{"compound": "Ca2SbI", "space_group": "R-3m", "method": "r2SCAN, of the electrons alone, at long wavelengths", "birefringence": 0.164, "refractive index": 2.470}